First-principles data

* LiNb2O5 in Cmcm: r²SCAN maximum hopping amplitude t_max of the frontier d bands 0.423 eV, frontier d-level spread 0.53 eV, frontier d-band width W 2.91 eV, dimensionality of the strong-hopping network 2